Compound & Space group & Case & Method & Isomer shift at Sb nuclei (InSb standard) [mm/s] & Antimony nuclear quadrupole coupling e²Qq [mm/s] & Main component Vzz of the EFG tensor at Sb [×10²¹ V/m²] & Quadrupole asymmetry parameter for antimony \\
\hline
BaLaNi2Sb2 & P-3m1, #164 & Mössbauer signal from 121Sb nuclei & r2SCAN+rVV10 & 1.90 & 3.16 & -7.20 & 0.00 \\
WNi9Sb2 & P4/mmm, #123 & Mössbauer signal from 121Sb nuclei & r2SCAN meta-GGA & 3.24 & -1.46 & 3.32 & 0.00 \\